Computed values

r²SCAN+rVV10 shifted to the HSE06 gap predicts that CaThBr6 [C2/m] has an onset of direct absorption at 1 per μm of 5.03 eV, a calculated onset above band gap of 0.22 eV, an onset of direct absorption at 10 per μm of 5.16 eV, a direct absorption at 589 nm of 0.00 per μm and an efficiency of an ideal solar cell 0.5 μm thick by direct absorption of 0.0 %.
r²SCAN+rVV10 shifted to the HSE06 gap predicts that C7H7N3O3 [Pmn21] has an onset of direct absorption at 1 per μm of 3.43 eV, a calculated onset above band gap of 0.01 eV, an onset of direct absorption at 10 per μm of 4.77 eV, a direct absorption at 589 nm of 0.00 per μm and an efficiency of an ideal solar cell 0.5 μm thick by direct absorption of 0.9 %.
r²SCAN+rVV10 shifted to the HSE06 gap gives C10H6CdN10O6 [C2/c] an onset of direct absorption at 1 per μm of 2.94 eV, a calculated onset above band gap of 0.03 eV, an onset of direct absorption at 10 per μm of 3.88 eV, a direct absorption at 589 nm of 0.00 per μm and an efficiency of an ideal solar cell 0.5 μm thick by direct absorption of 4.2 %.
r²SCAN shifted to the HSE06 gap predicts that SrCuTeO5 [C2/c] has an onset of direct absorption at 1 per μm of 3.26 eV, a calculated onset above band gap of 0.10 eV, an onset of direct absorption at 10 per μm of 3.38 eV, a direct absorption at 589 nm of 0.00 per μm and an efficiency of an ideal solar cell 0.5 μm thick by direct absorption of 2.4 %.
r²SCAN+rVV10 shifted to the HSE06 gap gives K4AgBr5 [I4] an onset of direct absorption at 1 per μm of 4.85 eV, a calculated onset above band gap of 0.66 eV, an onset of direct absorption at 10 per μm of 5.41 eV, a direct absorption at 589 nm of 0.00 per μm and an efficiency of an ideal solar cell 0.5 μm thick by direct absorption of 0.0 %.
r²SCAN shifted to the HSE06 gap gives Cs2PdPoO6 [P-3m1] an onset of direct absorption at 1 per μm of 3.66 eV, a calculated onset above band gap of 0.30 eV, an onset of direct absorption at 10 per μm of 4.04 eV, a direct absorption at 589 nm of 0.00 per μm and an efficiency of an ideal solar cell 0.5 μm thick by direct absorption of 0.7 %.
r²SCAN+rVV10 shifted to the HSE06 gap gives K4AuI3 [Cmmm] an onset of direct absorption at 1 per μm of 3.70 eV, a calculated onset above band gap of 0.01 eV, an onset of direct absorption at 10 per μm of 3.98 eV, a direct absorption at 589 nm of 0.00 per μm and an efficiency of an ideal solar cell 0.5 μm thick by direct absorption of 0.5 %.
r²SCAN+rVV10 shifted to the HSE06 gap predicts that BiF5 [C2/c] has an onset of direct absorption at 1 per μm of 4.47 eV, a calculated onset above band gap of 0.27 eV, an onset of direct absorption at 10 per μm of 4.78 eV, a direct absorption at 589 nm of 0.00 per μm and an efficiency of an ideal solar cell 0.5 μm thick by direct absorption of 0.0 %.
r²SCAN+rVV10 shifted to the HSE06 gap predicts that C8H12N2NiO4S2 [P21] has an onset of direct absorption at 1 per μm of 5.29 eV, a calculated onset above band gap of 0.28 eV, an onset of direct absorption at 10 per μm of 6.24 eV, a direct absorption at 589 nm of 0.00 per μm and an efficiency of an ideal solar cell 0.5 μm thick by direct absorption of 0.0 %.
r²SCAN shifted to the HSE06 gap predicts that RbCrUO6(NO3) [P21/c] has an onset of direct absorption at 1 per μm of 4.00 eV, a calculated onset above band gap of 0.06 eV, an onset of direct absorption at 10 per μm of 4.10 eV, a direct absorption at 589 nm of 0.00 per μm and an efficiency of an ideal solar cell 0.5 μm thick by direct absorption of 0.0 %.
r²SCAN+rVV10 shifted to the HSE06 gap predicts that C13H12FNO4 [P-1] has an onset of direct absorption at 1 per μm of 3.70 eV, a calculated onset above band gap of 0.11 eV, an onset of direct absorption at 10 per μm of 3.75 eV, a direct absorption at 589 nm of 0.00 per μm and an efficiency of an ideal solar cell 0.5 μm thick by direct absorption of 0.6 %.
r²SCAN+rVV10 shifted to the HSE06 gap gives BiZnO2F [P21/m] an onset of direct absorption at 1 per μm of 4.69 eV, a calculated onset above band gap of 0.27 eV, an onset of direct absorption at 10 per μm of 4.83 eV, a direct absorption at 589 nm of 0.00 per μm and an efficiency of an ideal solar cell 0.5 μm thick by direct absorption of 0.0 %.
r²SCAN shifted to the HSE06 gap gives NaSnClF2 [P21/m] an onset of direct absorption at 1 per μm of 4.71 eV, a calculated onset above band gap of 0.21 eV, an onset of direct absorption at 10 per μm of 4.85 eV, a direct absorption at 589 nm of 0.00 per μm and an efficiency of an ideal solar cell 0.5 μm thick by direct absorption of 0.0 %.
r²SCAN shifted to the HSE06 gap predicts that Cs2TlZrOF5 [I4mm] has an onset of direct absorption at 1 per μm of 5.62 eV, a calculated onset above band gap of 0.27 eV, an onset of direct absorption at 10 per μm of 5.82 eV, a direct absorption at 589 nm of 0.00 per μm and an efficiency of an ideal solar cell 0.5 μm thick by direct absorption of 0.0 %.
r²SCAN+U shifted to the HSE06 gap predicts that Bi2NiZrO6 [P21/c] has an onset of direct absorption at 1 per μm of 3.90 eV, a calculated onset above band gap of 0.05 eV, an onset of direct absorption at 10 per μm of 4.29 eV, a direct absorption at 589 nm of 0.00 per μm and an efficiency of an ideal solar cell 0.5 μm thick by direct absorption of 0.1 %.
r²SCAN shifted to the HSE06 gap predicts that Li5AlS4 [Pmmn] has an onset of direct absorption at 1 per μm of 5.04 eV, a calculated onset above band gap of 0.34 eV, an onset of direct absorption at 10 per μm of 5.54 eV, a direct absorption at 589 nm of 0.00 per μm and an efficiency of an ideal solar cell 0.5 μm thick by direct absorption of 0.0 %.